We ran PBE on γ′-Fe₄C (+2.4% uniaxial strain along [110], other dimensions held) and found that its DOS within ~0.2 eV of E_F is 1.080 states/eV per atom, its near-E_F spin polarization is -61.48 %, its max. atomic spin moment m_s is 2.809 Bohr magnetons and its uniaxial stress (tension positive) is 5.928 GPa. When Mg5S3Se2 (space group I-4m2) is calculated with r2SCAN, the crystal density is 2.604 g/cc, the mean nearest-neighbour distance is 2.488 Å, the cell length a is 4.083 Å, the unit-cell parameter c is 28.74 Å and the ⟨d_NN⟩ (Mg site, 4-fold coordination) is 2.497 Å. When rhombohedral SbInSe₂Te (space group #160) is calculated with r2SCAN0 (remark: doubtful: the step to a band edge, which was taken from another method's bands, may not hold here), the calculated bandgap energy is 0.9 eV. In experiments on TiN (Fm-3m) at ambient pressure, the plasma energy is 7 eV. When rock-salt TiN (space group #225) (at 3 GPa) is calculated with PBEsol, the DOS within ~0.2 eV of E_F is 0.396 states/eV per atom, the mean Fermi velocity ⟨v_F⟩ is 7.442 10⁵ m/s, the orientationally averaged unscreened plasma frequency is 7.982 eV and the (ρλ)_avg over directions is 5.924 10⁻¹⁶ Ω m².